Computed values

According to PET-OMat-S (machine-learned potential), D019 WIr3 (10-11) (thickness t = 9.7 Å) has an E_surf of 3.12 J/m^2.

At the DFT-r2SCAN level, La2I5 (010) in P21/m, No. 11 (thickness t = 8.6 Å) shows an E_surf of 0.27 J/m^2.